Simulation summary

Sr2TiTaO6 (No. 225), neutral missing Sr atom, simulation box of 30 atoms by HSE06 → mean density of states in a window of roughly ±0.4 eV centred on E_F 0.151 states/eV per atom
Sc2ZnAl3 (R-3m), Lu substituting for Sc, 1 in 8 by HSE06 → mean density of states in a window of roughly ±0.4 eV centred on E_F 0.537 states/eV per atom
Ta6VFe (No. 139), neutral Ta on the Fe site, simulation box of 32 atoms by HSE06 → mean density of states in a window of roughly ±0.4 eV centred on E_F 0.884 states/eV per atom
LaYBi (I4/mmm), Sr substituting for La, 1 in 10 by PBEsol → mean density of states in a window of roughly ±0.4 eV centred on E_F 0.970 states/eV per atom